Calculated properties

With r2SCAN, we obtain for monoclinic RhNi8Fe2 (space group C2/m, #12) a magnetisation μ_0M of 1.20 T and a degree of spin polarisation at the Fermi energy of -68 %. With r2SCAN+U, we obtain for monoclinic Fe8Ni3Ba2Sb2O22 (space group C2/m, #12) a magnetisation μ_0M of 0.48 T. Calculations on rhombohedral Ce3KRb4Se8 (space group R-3m, #166) with r2SCAN+rVV10 yield a magnetisation μ_0M of 0.022 T and a degree of spin polarisation at the Fermi energy of 100 %. Calculations on monoclinic Eu2SiSe4 (space group P21/m, #11) with r2SCAN+rVV10 yield a magnetisation μ_0M of 0.88 T. With r2SCAN, we obtain for rhombohedral PdAg3F8 (space group R-3m, #166) a magnetisation μ_0M of 0.071 T and a degree of spin polarisation at the Fermi energy of -100 %. Calculations on cubic Cr4AlS8 (space group F-43m, #216) with r2SCAN yield a magnetisation μ_0M of 0.53 T and a degree of spin polarisation at the Fermi energy of 100 %. With r2SCAN, we obtain for Ba3LaPt2O9 (space group C2/c) a magnetisation μ_0M of 0.049 T and a degree of spin polarisation at the Fermi energy of -83 %. Calculations on monoclinic Cr3Sc2Si4 (space group P21/c, #14) with r2SCAN yield a magnetisation μ_0M of 0.19 T and a degree of spin polarisation at the Fermi energy of -14 %. With r2SCAN+rVV10, we obtain for monoclinic PtLa6P2Se3 (space group C2/m, #12) a magnetisation μ_0M of 0.018 T and a degree of spin polarisation at the Fermi energy of -1 %. With r2SCAN, we obtain for Sc6RhTe2 (space group P-62m) a magnetisation μ_0M of 0.058 T and a degree of spin polarisation at the Fermi energy of -14 %. Calculations on orthorhombic Bi2CoLa6 (space group Amm2, #38) with r2SCAN+rVV10 yield a magnetisation μ_0M of 0.053 T and a degree of spin polarisation at the Fermi energy of 29 %. With r2SCAN+rVV10, we obtain for tetragonal C12H36Cl2MoP4 (space group I-42m, #121) a magnetisation μ_0M of 0.044 T.